1. reaction HCOOH* → HCO* + OH* on Rh(211) precovered with 1.7 (MeCp) per nm², 1.78 nm² of surface per periodic cell: r²SCAN+rVV10//rev-vdW-DF2 (remark: the same calculation in rev-vdW-DF2 missed its lab check on clean surfaces' barriers; the layer has a lower arrangement that the search missed; any barrier to entering the layer is left out; the slab's lower magnetic state isn't used) transition-state energy referenced to the vapor-phase reactant -0.65 eV
2. reaction NiCp(NO)* → Ni(cyclo[CCHCHCHCH])(NO)* + H* on Ni/Si-terminated NiSi(111) precovered with 2.6 N(CH3)2 per nm², 1.16 nm² of surface per periodic cell: r²SCAN+rVV10//rev-vdW-DF2 (remark: the same calculation in rev-vdW-DF2 missed its lab check on clean surfaces' barriers; the layer rearranges into a higher form than its reference, and a lower one may exist; a lower path may have been missed) transition-state energy referenced to the vapor-phase reactant -0.89 eV
3. dissociation of adsorbed N₂H₄ to adsorbed NH₂NH and H on Mo(321) with 1.8 preadsorbed acetylacetonate ligands per nm², 1.67 nm² cell, acac: acetylacetonate: RPBE//rev-vdW-DF2 (remark: the layer has a lower arrangement that the search missed; any barrier to entering the layer is left out) transition-state energy referenced to the vapor-phase reactant -0.21 eV
4. N₂H₄* → NH₂NH* + H* on Ru(101̄5) with 1.2 2,3-dimethylbutadiene molecules per nm² preadsorbed, 1.69 nm² cell, dmbd: 2,3-dimethylbutadiene: r²SCAN+rVV10//rev-vdW-DF2 (remark: the same calculation in rev-vdW-DF2 missed its lab check on clean surfaces' barriers; any barrier to entering the layer is left out) transition-state energy referenced to the vapor-phase reactant -1.38 eV
5. HCOOH* dissociation to COOH* and H* on the Ir(111) surface at a Cp precoverage of 1.9 nm⁻², 1.61 nm² of surface per periodic cell: optB88-vdW//rev-vdW-DF2 (remark: the same calculation in rev-vdW-DF2 missed its lab check on clean surfaces' barriers; the layer has a lower arrangement that the search missed; any barrier to entering the layer is left out) transition-state energy referenced to the vapor-phase reactant -0.12 eV